r²SCAN+rVV10 predicts that a Cl atom (bonded to Cr; one of 2 alike) of gaseous dichlorodioxochromium (CrO2Cl2) (molecule in isolation) has a d_Cl-Cr of 2.11 angstrom.